Calculated properties

compound & system & theory & remark & Al 2p3/2 CLS relative to the substrate component [eV] \\
\hline
a-Al2O3 (7.2 OH/nm²) & surface Al atom (bonded to 5 O, and to S of the adsorbate; 2.0 Å below the adsorbate-free surface's top heavy atom) beside intact adsorbed EtSH, adsorbed at an areal density of 0.90/nm² & HSE06 ΔSCF on r2SCAN+rVV10 geometries & its lab check passed, but had no case like this; one small patch, and a learned potential made the glass; the surface is metastable, as it has a lower form & 0.65 \\